{"compound": "4H-SiC", "space_group": "P6_3mc, hexagonal", "system": "oxygen interstitial (O_i), 4H polytype, charge -2", "method": "r2SCAN", "distance from O to Si (the nearest Si) [Å]": 1.77, "stretching force constant between O and Si (the nearest Si) [eV/Å²]": 7.5, "distance from O to Si (the 2nd to 4th nearest Si) [Å]": 1.79, "stretching force constant between O and Si (the 2nd to 4th nearest Si) [eV/Å²]": 5.5, "distance from O to C (the 3 nearest C) [Å]": 2.31, "stretching force constant between O and C (the 3 nearest C) [eV/Å²]": 9.0}
{"compound": "zinc-blende GeSi", "space_group": "F-43m, cubic", "system": "oxygen replacing germanium (OGe), ordered model, neutral, O relaxed off the site, like an interstitial beside a vacancy", "method": "PBEsol", "remark": "from a small supercell, whose images affect the defect strongly", "distance from O to Si (the 2 nearest Si among the neighbors of O and of its starting site) [Å]": 1.70, "distance from O to Si (the 3rd to 4th nearest Si among the neighbors of O and of its starting site) [Å]": 3.03}
{"compound": "β-Si3N4", "system": "oxygen replacing nitrogen (ON), 2c (on the threefold axis) N site, charge -1", "method": "HSE06", "remark": "its small supercell probably lowers the symmetry", "distance from O to Si (the 2 nearest Si among the neighbors of O and of its starting site) [Å]": 1.63, "stretching force constant between O and Si (the 2 nearest Si among the neighbors of O and of its starting site) [eV/Å²]": 22.7, "distance from O to Si (the 3rd nearest Si among the neighbors of O and of its starting site) [Å]": 3.45, "stretching force constant between O and Si (the 3rd nearest Si among the neighbors of O and of its starting site) [eV/Å²]": -0.5}